First-principles data

We ran PET-MAD-S 1.6+D3(BJ) (machine-learned potential) on InB7N8 [Cmm2, No. 35] and found that its average volume per atom is 10 Å³/atom.